r2SCAN+rVV10 predicts that a single Sn adatom on the Zn(0001) surface has a nearest-neighbour distance to Zn at the saddle point for the most facile hop of 2.65 Å, a saddle-point height over the outermost atom of the clean surface, lowest-energy hopping path of 2.10 Å, a Bader charge at the saddle point for the most favorable hop of 0.08 e and a magnitude of the adatom's Hirshfeld spin moment at the transition state of the lowest-barrier hop of 0.00 μ_B.